Computed values

Σ75 52.2° asymmetric (3 -4 0)/(2 -11 10) GB in fcc Rh with segregated N, lowest arrangement found, 3.69 solute atoms per nm² by r2SCAN (remark: not checked against measurements; the solute changed the boundary's structure; a lower structure may exist) => average segregation energy per solute atom (reference: most stable site in bulk Rh, negative if bound) -1.34 eV